Q: What does PBE+U give for triclinic FeZnC2O6 (space group P-1)?
A: The net magnetic moment μ is 0.40 μB per atom.

Q: What does GGA-PBE give for orthorhombic RbCaBr2I (space group Pmma) (in the CsCaBr2I lattice)?
A: The average distance from each atom to its closest neighbor is 3.094 Å and the ⟨d_NN⟩ (Rb site, 11-fold coordination) is 4.138 Å.